DFT results

BrF<sub>6</sub>Np<sub>2</sub> (space group #12) / r²SCAN / unsigned on-site spin magnetic moment (Np, w/ SOC): 2.90 μB / total spin magnetic moment with spin-orbit coupling: 6.74 μB per formula unit
GdLa<sub>2</sub>O<sub>7</sub>Sb (space group #74) / r²SCAN / unsigned on-site spin magnetic moment (Gd, w/ SOC): 6.81 μB
Hf<sub>6</sub>MnSe<sub>2</sub> (space group #189) / r²SCAN / unsigned on-site spin magnetic moment (Mn, w/ SOC): 2.10 μB / total spin magnetic moment with spin-orbit coupling: 2.03 μB per formula unit
Cl<sub>6</sub>In<sub>2</sub>KPu (space group #5) / r²SCAN+U / unsigned on-site spin magnetic moment (Pu, w/ SOC): 4.55 μB / total spin magnetic moment with spin-orbit coupling: 4.85 μB per formula unit
Na3LiPa2S6 (space group C2/m) / r²SCAN / unsigned on-site spin magnetic moment (Pa, w/ SOC): 0.84 μB
Ir<sub>3</sub>La<sub>2</sub>Mn (space group #166) / r²SCAN / unsigned on-site spin magnetic moment (Mn, w/ SOC): 3.58 μB
FeHfO<sub>6</sub>Sb (space group #102) / r²SCAN+U / unsigned on-site spin magnetic moment (Fe, w/ SOC): 4.06 μB
Fe<sub>4</sub>TaZn (space group #216) / r²SCAN / unsigned on-site spin magnetic moment (Ta, w/ SOC): 0.79 μB / unsigned on-site spin magnetic moment (Fe, w/ SOC): 2.21 μB / total spin magnetic moment with spin-orbit coupling: 7.21 μB per formula unit
Bi<sub>2</sub>CrMgO<sub>6</sub> (space group #2) / r²SCAN+U / unsigned on-site spin magnetic moment (Cr, w/ SOC): 1.75 μB / total spin magnetic moment with spin-orbit coupling: 1.99 μB per formula unit
CrPaSe<sub>4</sub> (space group #15) / r²SCAN / unsigned on-site spin magnetic moment (Cr, w/ SOC): 2.88 μB / total spin magnetic moment with spin-orbit coupling: 2.99 μB per formula unit
TlRhUS3 (space group Cmcm) / r²SCAN / unsigned on-site spin magnetic moment (U, w/ SOC): 1.35 μB
Ra<sub>2</sub>S<sub>6</sub>U (space group #137) / r²SCAN+rVV10 / unsigned on-site spin magnetic moment (U, w/ SOC): 1.79 μB / total spin magnetic moment with spin-orbit coupling: 1.90 μB per formula unit